{"compound": "Al3Pd2La", "space_group": "P6/mmm", "method": "r2SCAN", "plasma energy [eV]": 5.42, "Fermi velocity vF (rms) [×10⁵ m/s]": 6.90, "ρ0λ product [×10⁻¹⁶ Ω m²]": 12.4, "ωp,min [eV]": 5.04, "plasma frequency along the direction where it is highest [eV]": 5.60, "resistivity–mean free path product along the best axis [×10⁻¹⁶ Ω m²]": 11.2}
{"compound": "WV4Nb", "space_group": "F-43m", "method": "r2SCAN", "plasma energy [eV]": 3.31, "Fermi velocity vF (rms) [×10⁵ m/s]": 5.07, "ρ0λ product [×10⁻¹⁶ Ω m²]": 23.7}